Ru11Si5 (Pm-3m) | PBEsol+DMFT | theoretical band gap: 0.00 eV
Ir2Ga5 (C2/c), -2% uniaxial strain along [010] | r2SCAN+SOC | theoretical band gap: 0.00 eV
GaGdO3 (Cmcm) | hybrid DFT (HSE06) | theoretical band gap: 4.94 eV
Ba2SbAsO6 (Cm) | hybrid DFT (HSE06) | theoretical band gap: 1.40 eV
MoSiGe (P3_212), -0.75% biaxial strain in the (11-20) plane | DFT (r2SCAN) (remark: doubtful: the gap is so narrow that the bands may be crossed or inverted) | theoretical band gap: 0.11 eV
GeSi13 (Cm), at 1 GPa | HSE06@PBE | theoretical band gap: 1.10 eV
V5Cr3 (P4/mmm), +2% uniaxial strain along [110], other dimensions held | DFT (r2SCAN) | theoretical band gap: 0.00 eV
VO2 (Fm-3m) | DFT (r2SCAN) | theoretical band gap: 0.00 eV; vs observed: VO2 (P21/c): band gap 0.6 eV